Computed values

| Formula | Space group | System | Theory | Remark | Result | observed |
|---|---|---|---|---|---|---|
| Si3GeN4 | Pm | - | PET-OMat-S (machine-learned potential) | - | G_Hill 84.24 GPa; VRH Young's modulus 204.0 GPa; ω_max(Γ) of the simulation cell 946.2 cm-1; excess enthalpy over a mechanical mixture of Pnnm SiN and Pnnm GeN 7.816 meV per atom; Hill-averaged Poisson ratio 0.211; longitudinal acoustic velocity (polycrystalline average) 8.306 km/s | - |
| ScPdCdZn intermetallic | F4̄3m | cell parameters taken from ScPdAuZn | r²SCAN | - | DOS within ~0.2 eV of E_F 0.525 states/eV per atom; ⟨v_F⟩ 5.776 10⁵ m/s; direction-averaged ω_p 5.376 eV; product of resistivity and electron mean free path, averaged over directions 10.57 10⁻¹⁶ Ω m² | - |
| indium gallium oxide (InGaO₃) | R3c | - | PBEsol | - | calculated electronic band gap 1.70 eV | InGaO3 (β-Ga2O3 type, C2/m): band gap = 3.3 eV (approximate) |
| Zr₂TeSe | Imma | - | HSE12 | - | calculated electronic band gap 0.00 eV | - |
| magnesium mercury sulfide (MgHg₃S₄) | C2/m | - | SevenNet-l3i5 (machine-learned potential) | - | atomic volume 22.5 A^3/atom | - |
| ScPtPd2 | P4/mmm | at 10 GPa | HSE12 | - | atomic volume 14.9 A^3/atom | - |
| rock-salt LaSe | Fm-3m | - | r²SCAN | - | DOS within ~0.4 eV of E_F 0.543 states/eV per atom; G_Hill 35.00 GPa; VRH Young's modulus 90.59 GPa; C11 178.6 GPa; C12 20.74 GPa; C44 18.85 GPa | - |
| Hf2RuPd | Fm-3m | - | optB88-vdW | without LO-TO splitting | top zone-centre optical mode 150 cm-1 | - |
| cesium sodium chloride (CsNaCl₂) | P4/nmm | - | optPBE-vdW | - | enthalpy of formation -2.10 eV atom⁻¹ | - |
| Sn₂SSeTe₂ | Pm | - | LDA+SOC | - | calculated electronic band gap 0.00 eV | - |
| KRb3Mg4Bi4 | I4mm | - | PBEsol0 | - | K_0 22 GPa | - |
| Mg3Sc2 | R-3m | - | SevenNet-l3i5 (machine-learned potential) | - | K_0 42 GPa | - |
| Cd₄SSeTe₂ | P3m1 | - | PET-MAD-S 1.6 (machine-learned potential) | - | atomic volume 30.9 A^3/atom | - |
| calcium zinc germanide (CaZnGe) | F4̄3m | cell parameters taken from CaZnSn | PBEsol | - | average nearest-neighbor distance 2.857 angstrom; mean distance between the germanium site and the 4 closest atoms 2.857 angstrom | - |
| zirconium titanium carbide (ZrTi₅C₆) | P4/mmm | - | PBEsol | - | enthalpy of formation -0.88 eV atom⁻¹ | - |
| CaLaTi₄Ir₆ intermetallic | I4/mmm | - | vdW-DF | doubtful: it includes the strain energy of another functional's geometry | enthalpy of formation -0.81 eV atom⁻¹ | - |
| Ge₇Si | Cm | sheared by +4.5% between the [100] and [010] axes | GFN1-xTB (tight binding) | - | E_strain 4.554 meV per atom; tangential stress 1.316 GPa | - |
| magnesium indium gallium oxide (MgInGa₄O₈) | F4̄3m | - | WC | - | enthalpy of formation -1.92 eV atom⁻¹ | - |
| chalcopyrite silver gallium ditelluride | - | - | PBEsol | - | enthalpy of formation -0.23 eV atom⁻¹ | formation enthalpy = -119.6 kJ/mol (298 K, EMF) |
| Al₄N₃P | I4̄2m | cell parameters taken from Ga₄N₃P | HSE12 | - | calculated lowest direct bandgap 2.515 eV | - |
| Mo₂AlC MAX phase | - | - | r²SCAN | - | e-ph resistivity at 300 K (I ∥ ab) 12.53 micro-ohm cm; phonon-limited electrical resistivity ρ_c at 300 K 36.02 micro-ohm cm; electron-phonon coupling strength λ 0.377; electronic mean free path ℓ at 300 K 7.367 nm | - |
| InGaPSb | Pmm2 | under uniaxial strain of +3% in the [100] direction | HSE06 | without LO-TO splitting | top zone-centre optical mode 315 cm-1 | - |
| Rh4NiAu | P4/mmm | - | MACE-MPA-0 (machine-learned potential) | - | atomic volume 14.3 A^3/atom | - |
| orthorhombic tridymite (SiO2) | C2221 | -1% uniaxial strain along [001] | PBEsol | - | frequency of the lowest Γ-point optical mode (negative values denote imaginary frequencies) 49.33 cm-1 | - |